hybrid DFT (HSE06) predicts that Os_Al in corundum (aluminum oxide) (charge +2, spin 3/2, about C3 symmetry, nucleus: Al with 6 O at 1.82 to 2.03 Å, 3.6 Å from the atom with the most spin, mean of 3 alike) (remark: the isotropic part lacks core polarization) has an isotropic ²⁷Al HFCC of 2.16 MHz and a ²⁷Al anisotropic hyperfine constant b (A∥ = a + 2b) of 0.69 MHz.

r2SCAN on HSE06 geometries predicts that Os_Al in wurtzite aluminum nitride (charge 0, spin 1/2, about Cs symmetry, nucleus: Al with 4 N at 1.85 to 1.89 Å, 3.26 Å from the atom with the most spin, mean of 2 alike) (remark: the isotropic part lacks core polarization) has an isotropic ²⁷Al HFCC of 32.2 MHz and a ²⁷Al anisotropic hyperfine constant b (A∥ = a + 2b) of 2.24 MHz.